DFT results

We ran r²SCAN on HfRhZn3 in P21/m and found that its Hf 5d PDOS at EF (states/eV/Hf atom) is 0.52, its Rh 4d PDOS at EF (states/eV/Rh atom) is 0.22 and its Zn 3d PDOS at EF (states/eV/Zn atom) is 0.008. When Au7Zn2Ga2 in C2/m is calculated with r²SCAN, the Au 5d PDOS at EF (states/eV/Au atom) is 0.084, the Zn 3d PDOS at EF (states/eV/Zn atom) is 0.005, the Ga 4s PDOS at EF (states/eV/Ga atom) is 0.057 and the Ga 4p PDOS at EF (states/eV/Ga atom) is 0.43. We ran r²SCAN on Pd2AgAl3 in P4/mmm and found that its Pd 4d PDOS at EF (states/eV/Pd atom) is 0.16, its Ag 4d PDOS at EF (states/eV/Ag atom) is 0.042 and its Al 3p PDOS at EF (states/eV/Al atom) is 0.26. When HfV4Mn5 in P4/mmm is calculated with r²SCAN, the Hf 5d PDOS at EF (states/eV/Hf atom) is 0.65, the V 3d PDOS at EF (states/eV/V atom) is 0.65 and the Mn 3d PDOS at EF (states/eV/Mn atom) is 0.37. We ran r²SCAN on Ba5Pt2Au2 in Cmce and found that its Ba 5d PDOS at EF (states/eV/Ba atom) is 0.54, its Pt 5d PDOS at EF (states/eV/Pt atom) is 0.080 and its Au 5d PDOS at EF (states/eV/Au atom) is 0.021. When YSc2ZrN4 in P2/m is calculated with r²SCAN, the Y 4d PDOS at EF (states/eV/Y atom) is 0.16, the Sc 3d PDOS at EF (states/eV/Sc atom) is 0.22, the Zr 4d PDOS at EF (states/eV/Zr atom) is 0.35 and the N 2p PDOS at EF (states/eV/N atom) is 0.055. When Ce3Cr2N6 in I4/mmm is calculated with r²SCAN, the Ce 5d PDOS at EF (states/eV/Ce atom) is 0.20, the Ce 4f PDOS at EF (states/eV/Ce atom) is 1.07, the Cr 3d PDOS at EF (states/eV/Cr atom) is 1.01 and the N 2p PDOS at EF (states/eV/N atom) is 0.15. When Ca6ZnIn3 in P21/m is calculated with r²SCAN, the Ca 3d PDOS at EF (states/eV/Ca atom) is 0.30, the Zn 3d PDOS at EF (states/eV/Zn atom) is 0.005, the In 5s PDOS at EF (states/eV/In atom) is 0.033 and the In 5p PDOS at EF (states/eV/In atom) is 0.21. We ran r²SCAN on Y3NiIn3Sn2 in P-62m and found that its Y 4d PDOS at EF (states/eV/Y atom) is 0.64, its Ni 3d PDOS at EF (states/eV/Ni atom) is 0.75, its In 5s PDOS at EF (states/eV/In atom) is 0.067, its In 5p PDOS at EF (states/eV/In atom) is 0.19, its Sn 5s PDOS at EF (states/eV/Sn atom) is 0.025 and its Sn 5p PDOS at EF (states/eV/Sn atom) is 0.21. We ran r²SCAN+U on Ba2NiOsO6 in P-3m1 and found that its Ba 5d PDOS at EF (states/eV/Ba atom) is 0.094, its Ni 3d PDOS at EF (states/eV/Ni atom) is 0.10, its Os 5d PDOS at EF (states/eV/Os atom) is 2.36 and its O 2p PDOS at EF (states/eV/O atom) is 0.42. We ran r²SCAN+rVV10 on Ag5Bi2Br12 in P-1 and found that its Ag 4d PDOS at EF (states/eV/Ag atom) is 0.31, its Bi 6s PDOS at EF (states/eV/Bi atom) is 0.001, its Bi 6p PDOS at EF (states/eV/Bi atom) is 0.006 and its Br 4p PDOS at EF (states/eV/Br atom) is 0.23. We ran r²SCAN on LiB in P63/mmc and found that its B 2p PDOS at EF (states/eV/B atom) is 0.31. We ran r²SCAN on ZrNb2Ge2 in P4/mbm and found that its Zr 4d PDOS at EF (states/eV/Zr atom) is 0.38, its Nb 4d PDOS at EF (states/eV/Nb atom) is 0.39, its Ge 4s PDOS at EF (states/eV/Ge atom) is 0.003 and its Ge 4p PDOS at EF (states/eV/Ge atom) is 0.044. When V2RhPtH in P4/mmm is calculated with r²SCAN, the V 3d PDOS at EF (states/eV/V atom) is 0.90, the Rh 4d PDOS at EF (states/eV/Rh atom) is 0.28, the Pt 5d PDOS at EF (states/eV/Pt atom) is 0.17 and the H 1s PDOS at EF (states/eV/H atom) is 0.011. We ran r²SCAN on Sc2Mg in I4/mmm and found that its Sc 3d PDOS at EF (states/eV/Sc atom) is 0.57. We ran r²SCAN on Y2Cr2C3 in C2/m and found that its Y 4d PDOS at EF (states/eV/Y atom) is 0.30, its Cr 3d PDOS at EF (states/eV/Cr atom) is 0.72 and its C 2p PDOS at EF (states/eV/C atom) is 0.13. When BaIr3Zn2 in P6/mmm is calculated with r²SCAN, the Ba 5d PDOS at EF (states/eV/Ba atom) is 0.14, the Ir 5d PDOS at EF (states/eV/Ir atom) is 1.55 and the Zn 3d PDOS at EF (states/eV/Zn atom) is 0.037. We ran r²SCAN+rVV10 on La12Co5Ru in C2/m and found that its La 5d PDOS at EF (states/eV/La atom) is 1.03, its La 4f PDOS at EF (states/eV/La atom) is 0.087, its Co 3d PDOS at EF (states/eV/Co atom) is 0.27 and its Ru 4d PDOS at EF (states/eV/Ru atom) is 0.24. When VCoB in Cmcm is calculated with r²SCAN, the V 3d PDOS at EF (states/eV/V atom) is 0.96, the Co 3d PDOS at EF (states/eV/Co atom) is 0.78 and the B 2p PDOS at EF (states/eV/B atom) is 0.063. We ran r²SCAN on LaY2Cu4Ge4 in Immm and found that its La 5d PDOS at EF (states/eV/La atom) is 0.38, its La 4f PDOS at EF (states/eV/La atom) is 0.036, its Y 4d PDOS at EF (states/eV/Y atom) is 0.31, its Cu 3d PDOS at EF (states/eV/Cu atom) is 0.092, its Ge 4s PDOS at EF (states/eV/Ge atom) is 0.011 and its Ge 4p PDOS at EF (states/eV/Ge atom) is 0.19. We ran r²SCAN on ZrFe4P12 in Im-3 and found that its Zr 4d PDOS at EF (states/eV/Zr atom) is 0.48, its Fe 3d PDOS at EF (states/eV/Fe atom) is 0.084 and its P 3p PDOS at EF (states/eV/P atom) is 0.026. We ran r²SCAN on Sr3Rh4Sb4 in Immm and found that its Sr 4d PDOS at EF (states/eV/Sr atom) is 0.31, its Rh 4d PDOS at EF (states/eV/Rh atom) is 0.77, its Sb 5s PDOS at EF (states/eV/Sb atom) is 0.016 and its Sb 5p PDOS at EF (states/eV/Sb atom) is 0.47. When La2GaSn8 in P4/mmm is calculated with r²SCAN, the La 5d PDOS at EF (states/eV/La atom) is 0.52, the La 4f PDOS at EF (states/eV/La atom) is 0.15, the Ga 4s PDOS at EF (states/eV/Ga atom) is 0.17, the Ga 4p PDOS at EF (states/eV/Ga atom) is 0.21, the Sn 5s PDOS at EF (states/eV/Sn atom) is 0.061 and the Sn 5p PDOS at EF (states/eV/Sn atom) is 0.43. We ran r²SCAN on Mg5Zr in P4/mmm and found that its Zr 4d PDOS at EF (states/eV/Zr atom) is 1.24.